DFT results

Q: What does LDA give for polar orthorhombic HfO2 (space group Pca2_1) with 3.12% of the cations replaced by Sc and 3.12% by Nb (stress-free, one quasi-random Hf30ScNbO64 cell)?
A: The orientationally averaged static dielectric constant, clamped cell is 21.6, the static relative permittivity ε_r along the long axis a at constant strain is 19.5, the static relative permittivity ε_r along the b axis at constant strain is 23.9 and the static dielectric tensor component ε_33 at fixed strain, with 3 along the polar axis c is 21.4.

Q: What does HSE06 give for Ge-doped polar orthorhombic (Pca2_1) Hf0.5Zr0.5O2 with Ge on 6.25% of the cation sites and uncompensated vacancies on 1.56% of the O sites (stress-free, one quasi-random Hf15Zr15Ge2O63 cell) (remark: not checked against measurements)?
A: The orientationally averaged static dielectric constant, clamped cell is 23.4, the direction-averaged optical permittivity is 4.56, the static relative permittivity ε_r along the long axis a at constant strain is 20.4, the static relative permittivity ε_r along the b axis at constant strain is 24.7 and the static dielectric tensor component ε_33 at fixed strain, with 3 along the polar axis c is 25.1.

Q: What does PBEsol give for ZrO2 in the tetragonal P42/nmc structure with Al replacing 6.25% of the cations, charge-balanced by vacancies on 1.56% of the O sites (clamped to the polar phase's (111) plane at +2% biaxial strain, in its own lowest orientation, one quasi-random Zr30Al2O63 cell) (remark: the same calculation in r2SCAN+rVV10 missed its lab check; the tetragonal cell is distorted, and is tetragonal only on average)?
A: The orientationally averaged static dielectric constant, clamped cell is 42.9, the clamped out-of-plane static dielectric constant, with the fourfold axis tilted about 55° from the normal is 33.2, the minimum principal value of the static relative permittivity tensor at fixed strain is 20.2, the intermediate principal low-frequency dielectric constant at constant strain, ionic plus electronic is 42.3 and the largest principal static relative permittivity ε^S is 66.2.

Task: estimate the PBEsol result for tetragonal (P42/nmc) ZrO2 (clamped to the polar phase's (011) plane at -1% biaxial strain, in its own lowest orientation) (remark: the same calculation in r2SCAN+rVV10 missed its lab check).
Answer: orientationally averaged static dielectric constant, clamped cell 55.5, static permittivity normal to the film at fixed strain, with its fourfold axis in the film's plane 94.5, minimum principal value of the static relative permittivity tensor at fixed strain 19.4, intermediate principal low-frequency dielectric constant at constant strain, ionic plus electronic 52.5 and largest principal static relative permittivity ε^S 94.5

Q: What does PBEsol give for Ba-substituted perovskite SrTiO3 (6 Ba on Sr sites per 8 formula units) (one quasi-random cell, stress-free, space group Cm, pseudocubic axes a ≤ b ≤ c, single domain at 0 K and fixed strain) (remark: the same calculation in r2SCAN+rVV10 missed its lab check; functionals disagree over twofold along one direction; the cell is polar, so this may be a frozen ferroelectric's response; omits the quantum motion that keeps real SrTiO3 non-polar)?
A: The average static dielectric constant is 77.6, the static dielectric constant along a is 86.0, the static permittivity in the b direction is 73.4 and the c-axis static κ is 73.4.

Task: estimate the PBEsol result for Zr-substituted rutile TiO2 (4 Zr_Ti per 8-f.u. cell) (one quasi-random cell, stress-free, space group P1, the ideal rutile cell's axes a ≤ b, single domain at 0 K and fixed strain) (remark: the same calculation in r2SCAN+rVV10 missed its lab check; the cell is polar, so this may be a frozen ferroelectric's response; undoped rutile TiO2 comes out much too soft).
Answer: average static dielectric constant 136, static dielectric constant along a 134, static permittivity in the b direction 124 and c-axis static κ 150

Q: What does PBEsol give for tetragonal (P42/nmc) Hf0.5Zr0.5O2 with Ga on 6.25% of the cation sites and compensating vacancies on 1.56% of the O sites (clamped to the polar phase's (111) plane at 0% biaxial strain, in its own lowest orientation, one quasi-random Hf15Zr15Ga2O63 cell) (remark: the same calculation in r2SCAN+rVV10 missed its lab check; the tetragonal cell is distorted, and is tetragonal only on average; linear only in small fields)?
A: The orientationally averaged static dielectric constant, clamped cell is 54.1, the clamped out-of-plane static dielectric constant, with the fourfold axis tilted about 55° from the normal is 57.3, the minimum principal value of the static relative permittivity tensor at fixed strain is 20.4, the intermediate principal low-frequency dielectric constant at constant strain, ionic plus electronic is 66.7 and the largest principal static relative permittivity ε^S is 75.1.

Task: estimate the r2SCAN result for Gd-doped monoclinic HfO2 (P21/c) with Gd on 6.25% of cation sites and charge-compensating vacancies on 1.56% of O sites (clamped to the polar phase's (001) plane at 0% biaxial strain, in its own lowest orientation, one quasi-random Hf30Gd2O63 cell) (remark: not checked against measurements).
Answer: orientationally averaged static dielectric constant, clamped cell 17.5, clamped static out-of-plane κ for the long axis along the film normal and the 2-fold axis in the film plane 15.1, direction-averaged optical permittivity 4.51, minimum principal value of the static relative permittivity tensor at fixed strain 14.7, intermediate principal low-frequency dielectric constant at constant strain, ionic plus electronic 18.7 and largest principal static relative permittivity ε^S 19.1

Q: What does PBEsol give for polar orthorhombic HfO2 (space group Pca2_1) with 3.12% of the cations replaced by Y and 3.12% by Nb (stress-free, one quasi-random Hf30YNbO64 cell)?
A: The orientationally averaged static dielectric constant, clamped cell is 22.9, the static relative permittivity ε_r along the long axis a at constant strain is 20.5, the static relative permittivity ε_r along the b axis at constant strain is 25.3 and the static dielectric tensor component ε_33 at fixed strain, with 3 along the polar axis c is 22.9.

Q: What does r2SCAN give for polar orthorhombic (Pca21) Hf0.5Zr0.5O2 with Ca on 3.12% of the cation sites and compensating vacancies on 1.56% of the O sites ((111) film at +2% biaxial strain, one quasi-random Zr16Hf15CaO63 cell) (remark: not checked against measurements)?
A: The orientationally averaged static dielectric constant, clamped cell is 26.7, the static dielectric constant perpendicular to the film plane at constant strain is 25.5, the direction-averaged optical permittivity is 4.80, the static relative permittivity ε_r along the long axis a at constant strain is 21.8, the static relative permittivity ε_r along the b axis at constant strain is 28.5 and the static dielectric tensor component ε_33 at fixed strain, with 3 along the polar axis c is 29.6.

Q: What does LDA give for scandium- and hydrogen-doped tetragonal HfO2 (space group P42/nmc) with Sc on 3.12% of the cation sites and H on 1.56% of the anion sites (stress-free, one quasi-random Hf31ScO63H cell) (remark: the same calculation in r2SCAN+rVV10 missed its lab check; functionals disagree widely)?
A: The orientationally averaged static dielectric constant, clamped cell is 54.5, the minimum principal value of the static relative permittivity tensor at fixed strain is 18.4, the intermediate principal low-frequency dielectric constant at constant strain, ionic plus electronic is 71.8 and the largest principal static relative permittivity ε^S is 73.4.

Q: What does r2SCAN+rVV10 give for baddeleyite-type (P21/c) HfO2 with Si substituting 6.25% of the cations and uncompensated vacancies on 3.12% of the O sites (stress-free, one quasi-random Hf30Si2O62 cell) (remark: not checked against measurements)?
A: The orientationally averaged static dielectric constant, clamped cell is 17.3, the direction-averaged optical permittivity is 4.67, the minimum principal value of the static relative permittivity tensor at fixed strain is 15.1, the intermediate principal low-frequency dielectric constant at constant strain, ionic plus electronic is 17.3 and the largest principal static relative permittivity ε^S is 19.4.

Task: estimate the r2SCAN+rVV10 result for polar orthorhombic (Pca21) Hf0.5Zr0.5O2 with Al on 6.25% of the cation sites and compensating vacancies on 1.56% of the O sites ((111) film at +1% biaxial strain, one quasi-random Hf15Zr15Al2O63 cell) (remark: not checked against measurements).
Answer: orientationally averaged static dielectric constant, clamped cell 25.7, static dielectric constant perpendicular to the film plane at constant strain 26.9, direction-averaged optical permittivity 4.78, static relative permittivity ε_r along the long axis a at constant strain 20.5, static relative permittivity ε_r along the b axis at constant strain 27.0 and static dielectric tensor component ε_33 at fixed strain, with 3 along the polar axis c 29.8

Task: estimate the r2SCAN+rVV10 result for monoclinic (P21/c) HfO2 with Al on 12.5% of the cation sites and compensating vacancies on 3.12% of the O sites, with the dopants filling adjacent cation planes in turn, normal to the polar phase's a axis (stress-free, Hf28Al4O62 cell).
Answer: orientationally averaged static dielectric constant, clamped cell 17.1, minimum principal value of the static relative permittivity tensor at fixed strain 14.3, intermediate principal low-frequency dielectric constant at constant strain, ionic plus electronic 18.1 and largest principal static relative permittivity ε^S 18.9

Task: estimate the LDA result for Hf0.5Zr0.5O2 in the tetragonal P42/nmc structure with B replacing 6.25% of the cations, charge-balanced by vacancies on 1.56% of the O sites (stress-free, one quasi-random Hf15Zr15B2O63 cell) (remark: the same calculation in r2SCAN+rVV10 missed its lab check; the tetragonal cell is distorted, and is tetragonal only on average).
Answer: orientationally averaged static dielectric constant, clamped cell 33.6, minimum principal value of the static relative permittivity tensor at fixed strain 27.5, intermediate principal low-frequency dielectric constant at constant strain, ionic plus electronic 29.6 and largest principal static relative permittivity ε^S 43.7

Q: What does r2SCAN+rVV10 give for HfO2 in the tetragonal P42/nmc structure with Sc replacing 6.25% of the cations, charge-balanced by vacancies on 1.56% of the O sites (clamped to the polar phase's (001) plane at -2% biaxial strain, in its own lowest orientation, one quasi-random Hf30Sc2O63 cell) (remark: this method missed its lab check)?
A: The orientationally averaged static dielectric constant, clamped cell is 42.1, the static permittivity normal to the film at fixed strain, with its fourfold axis in the film's plane is 60.6, the minimum principal value of the static relative permittivity tensor at fixed strain is 17.9, the intermediate principal low-frequency dielectric constant at constant strain, ionic plus electronic is 45.8 and the largest principal static relative permittivity ε^S is 62.6.

Q: What does PBEsol give for monoclinic (P21/c) HfO2 (clamped to the polar phase's (101) plane at -1% biaxial strain, in its own lowest orientation) (remark: not checked against measurements; the monoclinic phase is strongly distorted; functionals disagree widely)?
A: The orientationally averaged static dielectric constant, clamped cell is 42.0, the static permittivity normal to the film (at fixed strain, with its long axis at about 45° to the film's normal, its twofold axis in the film's plane and the normal within its acute angle) is 28.6, the minimum principal value of the static relative permittivity tensor at fixed strain is 16.6, the intermediate principal low-frequency dielectric constant at constant strain, ionic plus electronic is 27.1 and the largest principal static relative permittivity ε^S is 82.4.

Q: What does r2SCAN+rVV10 with PBEsol's Born charges and ε∞ give for Ca-substituted perovskite SrHfO3 (6 Ca on Sr sites per 8 formula units) (one quasi-random cell, stress-free, space group P21/m, pseudocubic axes a ≤ b ≤ c, single domain at 0 K and fixed strain) (remark: this method missed its lab check)?
A: The average static dielectric constant is 27.2, the static dielectric constant along a is 32.8, the static permittivity in the b direction is 25.9 and the c-axis static κ is 22.9.

Q: What does PBEsol give for Hf0.5Zr0.5O2 in the tetragonal P42/nmc structure with Y replacing 12.5% of the cations, charge-balanced by vacancies on 3.12% of the O sites (stress-free, one quasi-random Hf14Zr14Y4O62 cell) (remark: the same calculation in r2SCAN+rVV10 missed its lab check; the tetragonal cell is distorted, and is tetragonal only on average)?
A: The orientationally averaged static dielectric constant, clamped cell is 35.4, the minimum principal value of the static relative permittivity tensor at fixed strain is 26.3, the intermediate principal low-frequency dielectric constant at constant strain, ionic plus electronic is 36.5 and the largest principal static relative permittivity ε^S is 43.3.

Task: estimate the LDA result for a (001) superlattice of anatase TiO2 and ZrO2 (1 and 1 cation planes in turn, stress-free, space group C2, the ideal anatase cell's axes a ≤ b, single domain at 0 K and fixed strain) (remark: the same calculation in r2SCAN+rVV10 missed its lab check; the cell is polar, so this may be a frozen ferroelectric's response).
Answer: average static dielectric constant 42.4, total (electronic + ionic) out-of-plane dielectric constant 23.8, static dielectric constant along a 51.5, static permittivity in the b direction 51.5 and c-axis static κ 24.1

Q: What does r2SCAN+rVV10 give for ZrO2 in the tetragonal P42/nmc structure with Sr replacing 6.25% of the cations, charge-balanced by vacancies on 3.12% of the O sites (clamped to the polar phase's (111) plane at 0% biaxial strain, in its own lowest orientation, one quasi-random Zr30Sr2O62 cell) (remark: this method missed its lab check)?
A: The orientationally averaged static dielectric constant, clamped cell is 40.4, the clamped out-of-plane static dielectric constant, with the fourfold axis tilted about 55° from the normal is 35.3, the minimum principal value of the static relative permittivity tensor at fixed strain is 23.6, the intermediate principal low-frequency dielectric constant at constant strain, ionic plus electronic is 45.8 and the largest principal static relative permittivity ε^S is 51.7.

Task: estimate the HSE06 result for m-phase HfO2 (P21/c) containing scandium at 6.25% and tantalum at 6.25% of all cations (stress-free, one quasi-random Hf28Sc2Ta2O64 cell).
Answer: orientationally averaged static dielectric constant, clamped cell 17.5, minimum principal value of the static relative permittivity tensor at fixed strain 14.6, intermediate principal low-frequency dielectric constant at constant strain, ionic plus electronic 18.1 and largest principal static relative permittivity ε^S 19.8

Q: What does PBEsol give for the rutile polymorph of TiO2 ((001) film strained 50% of the way to the lattice of MoO2, space group I-4, the ideal rutile cell's axes a ≤ b, single domain at 0 K and fixed strain) (remark: the same calculation in r2SCAN+rVV10 missed its lab check; undoped rutile TiO2 comes out much too soft)?
A: The average static dielectric constant is 149, the static dielectric constant perpendicular to the film is 234, the static dielectric constant along a is 106, the static permittivity in the b direction is 106 and the c-axis static κ is 234.

Q: What does r2SCAN give for polar orthorhombic ZrO2 (S.G. 29, Pca21), 3.12% O site vacancies, uncompensated (stress-free, Zr32O62 cell) (remark: not checked against measurements)?
A: The orientationally averaged static dielectric constant, clamped cell is 25.8, the direction-averaged optical permittivity is 5.49, the static relative permittivity ε_r along the long axis a at constant strain is 22.3, the static relative permittivity ε_r along the b axis at constant strain is 27.6 and the static dielectric tensor component ε_33 at fixed strain, with 3 along the polar axis c is 27.3.